Computed values

At the PBEsol level, ZrNH in No. 216 shows a calculated lowest direct bandgap of 1.771 eV. According to HSE06, GeSi3 in I-42d (+1.5% uniaxial strain along [100]) has a calculated lowest direct bandgap of 1.104 eV, a strain energy of 1.877 meV per atom and a uniaxial normal stress (compression negative) of 1.955 GPa.